Calculated properties

MoPt (No. 123)
functional: r2SCAN
E_form: -0.28 eV atom⁻¹

Ni2Pa3B2N3 (No. 139)
functional: r2SCAN
E_form: -1.25 eV atom⁻¹

BaAg2SiSe4 (No. 23)
functional: r2SCAN+rVV10
E_form: -0.92 eV atom⁻¹

Bi3In5S12 (No. 2)
functional: HSE06
E_form: -0.54 eV atom⁻¹

Al8GeO14 (No. 26)
functional: r2SCAN
E_form: -3.02 eV atom⁻¹

Co2Al3 (No. 139)
functional: r2SCAN
E_form: -0.46 eV atom⁻¹

CrCoB3 (No. 63)
functional: r2SCAN
E_form: -0.32 eV atom⁻¹

Tm2Te5 (No. 63)
functional: r2SCAN+rVV10
E_form: -1.12 eV atom⁻¹

Zr5O2 (No. 12)
functional: r2SCAN
E_form: -1.69 eV atom⁻¹

cadmium orthogermanate (No. 148)
functional: HSE06
E_form: -1.39 eV atom⁻¹

LaMnC (No. 129)
functional: r2SCAN+rVV10
E_form: -0.18 eV atom⁻¹

Ca2TaMoO6 (P21/m)
functional: r2SCAN
E_form: -2.96 eV atom⁻¹

Hf3C2N (No. 164)
functional: r2SCAN
E_form: -1.44 eV atom⁻¹

MgFeGe (No. 129)
functional: r2SCAN+rVV10
E_form: -0.17 eV atom⁻¹

PdTeCl2 (No. 2)
functional: r2SCAN+rVV10
E_form: -0.66 eV atom⁻¹

Y2PdSb2 (No. 160)
functional: r2SCAN
E_form: -1.27 eV atom⁻¹

Pd21Ge8 (No. 88)
functional: r2SCAN
E_form: -0.47 eV atom⁻¹

TlSrCl3 (No. 63)
functional: r2SCAN+rVV10
E_form: -2.21 eV atom⁻¹

Pb2TeBr2 (No. 12)
functional: HSEsol
E_form: -0.69 eV atom⁻¹

aragonite-type praseodymium borate
functional: r2SCAN
E_form: -3.28 eV atom⁻¹

Cu2ZnSnTe3Se (No. 8)
functional: r2SCAN+rVV10
E_form: -0.29 eV atom⁻¹

CsSmSiS4 (No. 19)
functional: r2SCAN+rVV10
E_form: -1.70 eV atom⁻¹

SnBi4Po7 (No. 164)
functional: optB86b-vdW
E_form: -0.14 eV atom⁻¹

Ti8Si (I4/mmm)
functional: r2SCAN
E_form: -0.16 eV atom⁻¹

ordered MgSe0.8S0.2 (No. 36)
functional: HSE06
E_form: -1.45 eV atom⁻¹

DyRuB2 (No. 62)
functional: r2SCAN
E_form: -0.68 eV atom⁻¹

BiNi2O4 (Fd-3m)
functional: r2SCAN
E_form: -1.10 eV atom⁻¹

Hf3Co2In3 (P-62m)
functional: r2SCAN
E_form: -0.34 eV atom⁻¹

K2TiSi3O9 (R3)
functional: r2SCAN+rVV10
E_form: -3.00 eV atom⁻¹
expt.: K2TiSi3O9 (wadeite, P63/m): formation enthalpy -4395.1 kJ/mol (298 K, drop-solution calorimetry)

Y3MgAl2 (P-3m1)
functional: r2SCAN+rVV10
E_form: -0.37 eV atom⁻¹

CaTi4O9 (No. 85)
functional: r2SCAN+rVV10
E_form: -3.31 eV atom⁻¹

Th3Cd2C (No. 213)
functional: r2SCAN
E_form: -0.22 eV atom⁻¹